Simulation summary

Crystal, Space group, Case, Functional, Remark, Result
corundum (aluminum oxide), -, "Si–Cl complex (Si_Al–Cl_O), charge +1, spin 1/2, about C1 symmetry, nucleus: O with 1 Si at 1.73 Å and 3 Al at 1.87 to 2.18 Å, 1.73 Å from the atom with the most spin", HSE06, this charge is never the stable one, isotropic hyperfine parameter a for ¹⁷O -71.6 MHz; electron–nuclear dipolar coupling constant T for ¹⁷O (A∥ = A_iso + 2T) -7.35 MHz; CQ(¹⁷O) -3.35 MHz; quadrupolar asymmetry parameter ηQ 0.74; net spin within the atom's Voronoi cell 0.048 electrons; integrated s spin density inside the atomic PAW sphere 0.007 electrons
monoclinic hafnia, No. 14, "N–Ti complex (N_i–Ti_Hf), charge 0, spin 1/2, about C1 symmetry, nucleus: O with 1 Ti at 1.94 Å and 2 Hf at 2.05 to 2.11 Å, 2.94 Å from the atom with the most spin", HSE06, this charge is never the stable one, isotropic hyperfine parameter a for ¹⁷O -5.58 MHz; electron–nuclear dipolar coupling constant T for ¹⁷O (A∥ = A_iso + 2T) -2.89 MHz; net spin within the atom's Voronoi cell 0.014 electrons; integrated s spin density inside the atomic PAW sphere 0.001 electrons; local p-channel spin population (PAW-sphere projection) 0.013 electrons
m-zirconium dioxide, -, "W replacing Zr (W_Zr), charge 0, spin 1, about C1 symmetry, nucleus: O with 2 Zr at 2.05 to 2.13 Å and 1 W at 2.06 Å, 2.06 Å from the atom with the most spin", HSE06, -, isotropic hyperfine parameter a for ¹⁷O 2.40 MHz; electron–nuclear dipolar coupling constant T for ¹⁷O (A∥ = A_iso + 2T) -2.74 MHz; CQ(¹⁷O) -2.89 MHz; quadrupolar asymmetry parameter ηQ 0.22; net spin within the atom's Voronoi cell 0.081 electrons; integrated s spin density inside the atomic PAW sphere -0.001 electrons